| Formula | Symmetry | Theory | Result |
|---|---|---|---|
| LaAg2Au2 | I4/mmm | r2SCAN | N(EF) with SOC 0.40 per eV per atom |
| SrRhPdSb2 | P4/nmm | r2SCAN | N(EF) with SOC 0.54 per eV per atom |
| Ti5GeSb3 | P63/mcm | r2SCAN | N(EF) with SOC 0.60 per eV per atom |
| Sc2AgAu | Fm-3m | r2SCAN | N(EF) with SOC 0.62 per eV per atom |
| CrNi3Sb4 | P-3m1 | r2SCAN | N(EF) with SOC 0.46 per eV per atom |
| Pd2Cu2Sb | R-3m | r2SCAN | N(EF) with SOC 0.35 per eV per atom |
| KTl4Np3O12 | Im-3m | r2SCAN | N(EF) with SOC 0.72 per eV per atom |
| SiBiP | P3m1 | r²SCAN+rVV10 | N(EF) with SOC 0.17 per eV per atom |
| Sr2Mg3AgSn4 | P-4m2 | r2SCAN | N(EF) with SOC 0.28 per eV per atom |
| CoPtCu | Pmmn | r2SCAN | N(EF) with SOC 0.64 per eV per atom; E_coh (SOC) 4.64 eV per atom |
| Cu3Mn3Te2O16 | Cm | r²SCAN+U | N(EF) with SOC 0.18 per eV per atom |
| NiPt14Sb | Cmmm | r2SCAN | N(EF) with SOC 0.88 per eV per atom |
| W5RhIr4 | P4/mmm | r2SCAN | N(EF) with SOC 0.42 per eV per atom; E_coh (SOC) 7.14 eV per atom |
| Zr2Mn2Sn | Cmmm | r2SCAN | N(EF) with SOC 0.74 per eV per atom |
| Ir2Cu3Zn3 | Pmmm | r2SCAN | N(EF) with SOC 0.26 per eV per atom; E_coh (SOC) 3.77 eV per atom |
| BaLaPd4Sn2 | P-6m2 | r2SCAN | N(EF) with SOC 0.62 per eV per atom |
| LaYAu2Ge2 | P3m1 | r2SCAN | N(EF) with SOC 0.15 per eV per atom |
| Y2IrAu3Al4 | P-4m2 | r2SCAN | N(EF) with SOC 0.48 per eV per atom |
| Ca5In2Bi6 | Pbam | r²SCAN+rVV10 | N(EF) with SOC 0.15 per eV per atom |
| La4CoSb | P21/m | r2SCAN | N(EF) with SOC 0.66 per eV per atom |
| Sr4GaSb4 | P42/nmc | r²SCAN+rVV10 | N(EF) with SOC 0.42 per eV per atom |
| Sr6Au3N | P21/c | r2SCAN | N(EF) with SOC 0.45 per eV per atom |
| Hf4Zr3In | Immm | r2SCAN | N(EF) with SOC 0.98 per eV per atom |
| Sr2Pt4BiSb3 | P-4m2 | r2SCAN | N(EF) with SOC 0.39 per eV per atom |